Simulation summary

Formula & Symmetry & System & Theory & Remark & Result \\
\hline
ZrSeTe & Cm & antimony substituting for tellurium ($\mathrm{Sb_{Te}}$) (site 1 of 4), 1 in 12 & rVV10 & - & density of states N(E) averaged over approximately E$_{F}$ ± 0.4 eV 0.286 states/eV per atom \\
TaP (tantalum phosphide) & I4$_{1}$md & (100) face, 6.6 Å film & r2SCAN+SOC & doubtful: it includes the strain energy of another functional's geometry & surface energy σ 2.84 J m⁻² \\
Y-Cu-In compound YCuIn$_{5}$ & P4/mmm & neutral copper-on-indium antisite ($\mathrm{Cu_{In}}$) (12-fold site), 28-atom cell & r2SCAN+SOC & - & density of states N(E) averaged over approximately E$_{F}$ ± 0.4 eV 0.405 states/eV per atom \\
V-Ni compound V$_{3}$Ni$_{2}$ & I4/mmm & - & MACE-MPA-0 (machine-learned potential) & without LO-TO splitting & ω$_{max}$(Γ) 269 1/cm \\
Cd3S2Se & Fdd2 & (010) surface, 18.8 Å film & HSE12 & - & electron affinity (EA) 4.22 eV \\
Ti-Pb-Au compound Ti$_{11}$PbAu$_{4}$ & I4$_{1}$/amd & far pair & r2SCAN & - & minimum Pb–Pb separation 5.738 Å \\
Ca-Hf-Ni compound CaHfNi$_{2}$ & P4/mmm & (110) face, 4.5 Å film & PBEsol & - & E$_{vac}$ − E$_{F}$ 3.08 eV \\
LaCr$_{6}$S$_{8}$ (lanthanum chromium sulfide) & R-3 & neutral boron in an interstitial position ($\mathrm{B_{i}}$), 30-atom cell & PBEsol & - & maximum atomic displacement in the host lattice 0.128 Å \\
ScTiO (scandium titanium oxide) & P4/nmm & (110) face, 4.4 Å film & PBEsol & - & E$_{vac}$ − E$_{F}$ 3.21 eV \\
Zr6Co4AgAu & I4/mmm & - & r2SCAN & - & ΔH$_{f}$ -0.19 eV atom⁻¹ \\
CsAgCdTe2 & I-4m2 & (100) surface, 9.1 Å film & PET-OMAD-S (machine-learned potential) & - & surface energy σ 0.27 J m⁻² \\
Au-Ag-In-Sn compound Au$_{2}$Ag$_{7}$InSn$_{2}$ & Amm2 & neutral tin vacancy defect ($\mathrm{Vac_{Sn}}$) (next to 6 Ag, 2 In and 4 Sn), 36-atom cell, from the pure elements & PBEsol & doubtful & formation energy -0.64 eV \\
Ag-Al compound Ag$_{5}$Al & - & (10-10) thin film, about 9 Å thick ({11-20} on the underlying hexagonal axes), with Au for the outermost Ag & PBEsol & - & density of states N(E) averaged over approximately E$_{F}$ ± 0.2 eV 0.341 states/eV per atom \\
In$_{2}$Ga$_{3}$AsSb$_{4}$ & Cm & neutral gallium vacancy defect ($\mathrm{Vac_{Ga}}$) (site 3 of 3), 30-atom cell & PBEsol & doubtful: the moment doesn't fit the electron count, so bands are partly filled on this k-mesh & net spin magnetic moment per cell 0.556 Bohr magnetons; highest spin magnetic moment among all atomic sites 0.070 Bohr magnetons \\
MgTe & Pmmn & (010) surface, 21.0 Å film & PBEsol & - & surface energy σ 0.26 J m⁻² \\
NbFePd14 & P4/mmm & Au substituting for Pd (site 4 of 5), 1 in 28 & HSE06 & - & density of states N(E) averaged over approximately E$_{F}$ ± 0.4 eV 0.534 states/eV per atom; spin polarization near E$_{F}$ -22.24 %; net spin magnetic moment per cell 9.64 Bohr magnetons; highest spin magnetic moment among all atomic sites 3.843 Bohr magnetons \\